Q: What does PBEsol give for Cl substituting for Si at the coincidence interface of C54 TiSi2(001) with Ru(0001) (one solute per 0.79 nm² of interface, 1:3 commensurate surface cells, twist angle 29.9°, in-plane strains of 2% and 1.4% in Ru, axes chosen so that a < b < c) (remark: the same calculation in r2SCAN missed its lab check; an idealized interface, with no sites tried inside the Ru; a lower, rearranged form isn't counted; the conductor would break within itself first)?
A: The Rice-Wang strengthening energy per solute atom (positive = strengthening, negative = embrittling), solute remaining on the TiSi₂ surface is -1.77 eV.